formula & symmetry & system & method & computed Eg [eV] \\
\hline
AgZnBi & C2/m & +2.4% biaxial strain in the (010) plane, other dimensions held & r2SCAN+SOC & 0.00 \\
InAlS3 & P63/mmc & - & HSE06@PBE & 2.16 \\
ordered WS₁.₅Se₀.₅ & R3m & R3m order with 20% unlike pairs & HSE06+D3(BJ) & 0.77 \\
Ba₃ZrTiRuO₉ & Amm2 & on the lattice of Sr3ZrTiRuO9 & HISS & 0.00 \\